Computed values

monoclinic MoSn3S4Se4 (No. 6) by SCAN+rVV10 → mean density of states in a window of roughly ±0.4 eV centred on EF 0.263 states/eV per atom
trigonal Mn5HgSe3Te3 (No. 156) by TM → mean density of states in a window of roughly ±0.4 eV centred on EF 0.383 states/eV per atom, near-EF spin polarization -74.70 %, maximum atom-resolved spin moment 4.408 μ_B
Nb15V (Cmmm) by GGA-PBEsol → mean density of states in a window of roughly ±0.4 eV centred on EF 1.403 states/eV per atom
monoclinic Sn3TiTeSe7 (No. 8) by rev-vdW-DF2 → mean density of states in a window of roughly ±0.4 eV centred on EF 0.466 states/eV per atom
rhombohedral Cr3Mo3Si2 (No. 148), uniaxial strain ∥ [1-100]: +2%, transverse dimensions constant by GGA-PBEsol → mean density of states in a window of roughly ±0.4 eV centred on EF 0.638 states/eV per atom, strain energy per atom 6.785 meV atom⁻¹, tension-positive uniaxial stress 8.350 GPa
Fe4Co4SiGe3 (Cc) by GGA-PBEsol → mean density of states in a window of roughly ±0.4 eV centred on EF 1.034 states/eV per atom, near-EF spin polarization -43.35 %, maximum atom-resolved spin moment 2.159 μ_B, energy per atom referenced to the Pm atomic arrangement -1.053 meV atom⁻¹
monoclinic Hf4CN3 (No. 15) by optB88-vdW → mean density of states in a window of roughly ±0.4 eV centred on EF 0.267 states/eV per atom
trigonal BaOsGeO6 (No. 162) by TM → mean density of states in a window of roughly ±0.4 eV centred on EF 0.809 states/eV per atom
monoclinic MnFe5CoGe (No. 10), +1% equibiaxial strain in (100) by GGA-PBEsol (remark: doubtful: the average over energy may be far from the value at the Fermi level itself, and can even change the other way) → mean density of states in a window of roughly ±0.4 eV centred on EF 1.011 states/eV per atom
monoclinic Cu4AlInS6 (No. 8), uniaxially strained by +1% along [001] by HSE → mean density of states in a window of roughly ±0.4 eV centred on EF 0.409 states/eV per atom, strain energy per atom 0.401 meV atom⁻¹, tension-positive uniaxial stress 0.708 GPa
Mn6B2Si (Immm), -1.6% biaxial strain in the (100) plane by r²SCAN → mean density of states in a window of roughly ±0.4 eV centred on EF 1.000 states/eV per atom, strain energy per atom 9.064 meV atom⁻¹, mean in-plane stress σ∥ (positive = tensile) -9.666 GPa
Ta6CrMo5 (Immm), +3% biaxial strain in the (010) plane by HSE → mean density of states in a window of roughly ±0.4 eV centred on EF 0.679 states/eV per atom, strain energy per atom 35.15 meV atom⁻¹, mean in-plane stress σ∥ (positive = tensile) 11.30 GPa
rhombohedral PuAl3 (No. 166), uniaxially strained by +3.6% along [11-20] by HSE (remark: not the ground state) → mean density of states in a window of roughly ±0.4 eV centred on EF 0.318 states/eV per atom, near-EF spin polarization -4.77 %, maximum atom-resolved spin moment 4.740 μ_B
cubic CrCo (No. 221) by DFT-LDA (remark: doubtful) → mean density of states in a window of roughly ±0.4 eV centred on EF 1.150 states/eV per atom, near-EF spin polarization 38.89 %, maximum atom-resolved spin moment 1.482 μ_B
rhombohedral CrRuIrGa (No. 160), uniaxially strained by -2% along [1-100] by r²SCAN (remark: doubtful: the average over energy may be far from the value at the Fermi level itself, and can even change the other way) → mean density of states in a window of roughly ±0.4 eV centred on EF 0.271 states/eV per atom
hexagonal ScTi3N4 (No. 194), at the lattice parameters of YTi3N4 by HSE → mean density of states in a window of roughly ±0.4 eV centred on EF 0.314 states/eV per atom